compound & symmetry & system & theory & remark & isotropic hyperfine coupling constant of ¹⁷⁷Hf [MHz] & ¹⁷⁷Hf anisotropic hyperfine parameter b (A∥ = a + 2b) [MHz] \\
\hline
monoclinic HfO$_{2}$ & P2$_{1}$/c, no. 14 & hydrogen–yttrium defect pair ($\mathrm{H_{i}}$–$\mathrm{Y_{Hf}}$), charge -1, spin 1/2, about C1 symmetry, nucleus: Hf with 7 O at 2.04 to 2.26 Å, 5.64 Å from the atom with the most spin & DD-PBE0 on HSE06 geometries & hardly checked against measurements for such a metal; this charge is never the stable one; the orbital term is left out, and may be large; the isotropic part lacks core polarization & 16.5 & -0.41 \\